DFT results

C<sub>2</sub>H<sub>3</sub>O<sub>2</sub>Br (P2<sub>1</sub>, monoclinic) was studied in r2SCAN+D4, where its net spin moment equals 0.00 μB/atom.

orthorhombic SnZnN<sub>2</sub> (Pna2<sub>1</sub>, orthorhombic) was studied in r2SCAN meta-GGA, where its ΔE<sub>f</sub> equals -0.09 eV per atom.

CuLaSe<sub>2</sub> (P2<sub>1</sub>/c, monoclinic) was studied in r2SCAN meta-GGA, where its ΔE<sub>f</sub> equals -1.54 eV per atom.

Within r2SCAN+U, BaCl<sub>2</sub> (Fm-3m, cubic) is found to have a ΔE<sub>f</sub> of -2.47 eV per atom. When BaCl2 (Pnma) is measured, the formation enthalpy is -855 kJ/mol, or -2.954 eV/atom (298 K).

AgLi<sub>3</sub>Ge (P2<sub>1</sub>/m, monoclinic) was studied in the learned potential PET-MAD, at its own relaxed structure and not DFT's, where its MLIP equilibrium volume V<sub>0</sub> equals 15.59 Å3/atom, its formation energy E<sub>f</sub> from a purely MLIP-based relaxation equals -0.260 eV per atom and its MLIP hull distance at the MLIP-optimized geometry equals 63 meV/atom.

Within r2SCAN meta-GGA, NaBC<sub>5</sub> (Pm, monoclinic) is found to have a mean atomic volume of 11.0 Å3/atom.

NiSeCl (Pmmn, orthorhombic) was studied in r2SCAN+rVV10, where its net spin moment equals 0.00 μB/atom.

Pt<sub>2</sub>Pd<sub>2</sub>Ir<sub>11</sub>Hf<sub>5</sub> (P4/mmm, tetragonal) was studied in r2SCAN meta-GGA, where its mean atomic volume equals 15.5 Å3/atom.

GdBO<sub>3</sub> (P-1, triclinic) was studied in r2SCAN meta-GGA, where its density equals 5.90 g/cm^3, its energy relative to competing phases equals 32 meV/atom and its E<sub>coh</sub> per atom equals 7.02 eV per atom.

ordered TaSb<sub>0.25</sub>As<sub>0.75</sub> (Pmm2, orthorhombic) was studied in r2SCAN meta-GGA, where its mean atomic volume equals 18.3 Å3/atom.

CaLiAsO<sub>4</sub> (I-4, tetragonal) was studied in r2SCAN meta-GGA, where its net spin moment equals 0.00 μB/atom.

Within HSE06 hybrid DFT, CaMg3Te4 (Pmn21) is found to have a mean atomic volume of 36.2 Å3/atom.